DFT results

compound & symmetry & system & method & remark & result \\
\hline
OH-terminated α-cristobalite SiO$_2$(101), 4.9 single SiOH/nm² & - & reaction O-Mn(EtCp)* + N2H4 → O-Mn(NHNH2)* + EtCpH (co-reactant's ligand exchange; following O-H* + Mn(EtCp)2 → O-Mn(EtCp)* + EtCpH; the grafted Mn is bonded to one O and one OH of the surface), 1.63 nm² cell & r2SCAN+rVV10 & this method missed its lab check on barriers & E$_a$ from the adsorbed state 1.01 eV; relative energy of the transition state (zero = separated reactants) 0.02 eV; E$_b$,rev referenced to the adsorbed products 0.22 eV; overall activation energy, largest rise from any state to a later one, with desorption included 1.77 eV \\
Ni2Al3 & P-3m1 & free-standing 0.8 nm thick (11-20) film, 4 atomic layers, 300 K, current along [1-100] & RPBE on rescaled r2SCAN geometries & not checked against measurements & width-normalised ballistic conductance for a chemical potential shift of -0.2 eV 7.19 G₀/nm; width-normalised ballistic conductance for a chemical potential shift of -0.1 eV 6.69 G₀/nm; width-normalised ballistic conductance for a chemical potential shift of +0.1 eV 7.56 G₀/nm; width-normalised ballistic conductance for a chemical potential shift of +0.2 eV 7.48 G₀/nm \\